First-principles data

Calculations on a film of rhombohedral RbNdO2(10-14) on tetragonal CuGaSe2(110) with r²SCAN+rVV10 yield a work of separation of 0.657 J/m², a shortest distance across of 1.82 Å and an interface dipole of -2.06 eV.

Calculations on Ruddlesden-Popper Ba2SnO4 [I4/mmm] with r²SCAN yield an electronic permittivity by r2SCAN of 3.99.

With r²SCAN+rVV10, we obtain for a film of cubic BaF2(110) on SiO2(100) (I-42d), fit 2 a shortest distance across of 1.58 Å.

Calculations on α-Ga(001) on cubic GaP(111)B with r²SCAN+rVV10 with HSE06 band edges (remark: this method failed a lab check: a barrier's change between two metals on one substrate) yield an electron barrier of 1.60 eV and a hole barrier of 0.616 eV.

With r²SCAN+rVV10 with HSE06 band edges, we obtain for WC-type MoP(10-10) on rock-salt CdO(100) (remark: this method failed a lab check: a barrier's change between two metals on one substrate) an electron barrier of -1.60 eV and a hole barrier of 2.48 eV.

Calculations on a film of chalcopyrite AgAlTe2(110) on chalcopyrite AgGaTe2(110) with r²SCAN+rVV10 yield a work of separation of 0.840 J/m², a shortest distance across of 2.62 Å and an interface dipole of 0.0297 eV.

With r²SCAN+rVV10, we obtain for a film of hexagonal BeO(10-10) on rhombohedral RbDyO2(10-11) a work of separation of 0.244 J/m², a shortest distance across of 2.84 Å and an interface dipole of 1.32 eV.

With r²SCAN+rVV10 with HSE06 band edges, we obtain for cubic Fe(100) on rhombohedral CuAlO2(01-12) (remark: this method failed a lab check: a barrier's change between two metals on one substrate) an electron barrier of 1.03 eV and a hole barrier of 2.47 eV.

Calculations on Ta2N3Cl [C2/m] with r²SCAN yield a net magnetic moment of 0.0 μB/atom.

Calculations on a film of fcc Au(111) on monoclinic ScTaO4(010) with r²SCAN+rVV10 yield a shortest distance across of 2.50 Å and an interface dipole of 0.589 eV.

With r²SCAN+rVV10 with HSE06 band edges, we obtain for ZrS2 on MgAl2S4 (remark: this method failed a lab check: barrier for holes) a hole barrier from the lower sheet into the upper of 1.05 eV.

With r²SCAN, we obtain for Ni4Co2FeMn5 [P4/mmm, tetragonal] a strain at the best simple match to MgAl2O4(001) that keeps its symmetry of 1.4 %.

With r²SCAN+rVV10, we obtain for a film of orthorhombic perovskite NaMgF3(001) on tetragonal BaSrTi2O6(100) [perovskite (110)] a work of separation of 1.97 J/m², a shortest distance across of 2.01 Å and an interface dipole of -0.0165 eV.

Calculations on Pm-3m HoRh(110) on P42/mnm MgTa2O6(101) with r²SCAN+rVV10 (remark: this method failed a lab check: work of separation) yield a work of separation of 1.80 J/m².

Calculations on Cmcm CaTi2O4(001) on Fd-3m Si(110) with r²SCAN+rVV10 (remark: this method failed a lab check: work of separation) yield a work of separation of 1.68 J/m².

With r²SCAN+rVV10, we obtain for Pm-3m LaB6(111) on Fm-3m Li2S(111) (remark: this method failed a lab check: work of separation) a work of separation of 0.519 J/m².

With r²SCAN+rVV10 with HSE06 band edges, we obtain for monolayer antimonene on Ti3C2Cl2 (remark: this method failed a lab check: a barrier's change between two contacts, against spectra) an electron barrier of 1.16 eV and a hole barrier of 0.305 eV.

Calculations on the Al/ZnSe(110) metal-semiconductor junction with r²SCAN with HSE06 band edges (remark: this method failed a lab check: a barrier's change between two contacts on one III–V crystal; this method failed a lab check: a barrier's change between two nitrides or other such compounds on Si or Ge) yield an electron barrier of 0.428 eV and a hole barrier of 1.86 eV. In the lab, Al on ZnSe shows a Schottky barrier for electrons of 0.75 eV (300 K, n-type; average where reported values spread) and a Schottky barrier for holes of 1.94 eV (interface Fermi level above valence band maximum).

With r²SCAN+rVV10 with HSE06 band edges, we obtain for tetragonal LaOBr(001) grown on hexagonal WSe2(0001) a valence offset (film less substrate) of -2.64 eV and a conduction offset (film less substrate) of 0.966 eV.

With r²SCAN, we obtain for Y3Pa4C10 [I4/mmm] a strain at the best match to diamond(001) that keeps its symmetry of 0.2 %, a smallest cell that fits diamond(001) within 2% of 13 Å², a strain at the best simple match to diamond(001) that keeps its symmetry of 0.2 % and a strain at the best simple match to diamond(001) of 0.2 %.

Calculations on Si0.125Ge0.875/GaP0.3125Sb0.6875 on In0.232Ga0.768As(110) with HSE06 + SOC yield a hole barrier from the first layer into the second of -0.0269 eV, a calculated first layer's gap of 0.416 eV and a calculated second layer's gap of 0.725 eV.

Calculations on a film of cubic Na2Se(111) on hexagonal GaS(0001) with r²SCAN+rVV10 yield a work of separation of 0.209 J/m², a shortest distance across of 2.97 Å and an interface dipole of -0.236 eV.

With r²SCAN, we obtain for NaCa2IO6 [P21/c] a shear modulus of 52 GPa and a Young's modulus of 130 GPa.

Calculations on cubic TiIr3(100) on cubic ZnGa2O4(100) with r²SCAN+rVV10 with HSE06 band edges (remark: this method failed a lab check: a barrier's change between two metals on one substrate) yield an electron barrier of 0.672 eV and a hole barrier of 3.75 eV.